MoF6 adsorbed on amorphous Si2N2O with 1.7 NH2, 3.4 OH and 3.4 NH per nm², coverage 0.85 per nm², intact by HSE06-D3//r²SCAN+rVV10 (remark: not checked against measurements; one small patch, and a learned potential made the glass; the surface is metastable, as it has a lower form) -> adsorption energy (negative if bound) -0.61 eV